DFT results

When the Al–Cu complex (Al_Si–Cuᵢ) in c-Si (charge 0, atom: Si with 3 Si at 2.35 to 2.37 Å, 1 Al at 2.47 Å and 1 Cu at 2.66 Å, 2.5 Å from the defect) is calculated with PBEsol ΔSCF on r2SCAN geometries (remark: such values missed their lab check; one k-point can split like atoms by about 0.3 eV; the frozen core may make Si's shifts 10 to 20% too large), the core-level Si 2p binding-energy shift (relative to the perfect crystal) is -0.28 eV.